DFT (r2SCAN) gives Al1 O3 Si1 [P-31m] a hole mass (harmonic mean over directions) of 0.852 m_e.